We ran ωB97M-V//ωB97X-D3(BJ) on gaseous Y(SH) (name: (sulfanyl)yttrium) and found that its ground-state spin multiplicity is 1.
When gaseous Co(allyl)(CO)⁺ (cation of: (allyl)(carbonyl)cobalt) is calculated with ωB97M-V//ωB97X-D3(BJ) (remark: spin-contaminated), the ground-state spin multiplicity is 2.
When gaseous Rh(C2H4)(CO)⁻ (anion of: carbonyl(ethylene)rhodium) is calculated with ωB97M-V//ωB97X-D3(BJ), the ground-state spin multiplicity is 1.
When gaseous Ru(OAc)2 (name: bis(acetato)ruthenium) is calculated with ωB97M-V//ωB97X-D3(BJ), the ground-state spin multiplicity is 3.